DFT results

At the harmonic transition-state theory on optB88-vdW//rev-vdW-DF2 level, the reaction Co(EtCp)2* → Co(EtCp)* + (EtCp)* on Co/Si-terminated CoSi2(110) (remark: the same calculation in rev-vdW-DF2 missed its lab check on barriers; DFT didn't follow the whole path) shows a log10 of the forward rate constant in s⁻¹ (200 °C) of -6.4, a log10 of the forward rate constant in s⁻¹ (300 °C) of -3.0, a log10 of the forward rate constant in s⁻¹ (400 °C) of -0.6, a log10 of the backward rate constant in s⁻¹ (300 °C, per site at unit coverages) of -15.6 and a log10 of the reaction probability per collision from the gas (300 °C) of -6.4.

At the r2SCAN-D4//ωB97X-D3(BJ) level, the gas-phase dissociative electron attachment e⁻ + WOCl4(thf) → WOCl3(thf) + Cl⁻ (thf: tetrahydrofuran) (remark: not checked against measurements) shows a thermochemical threshold energy at 0 K of -0.75 eV.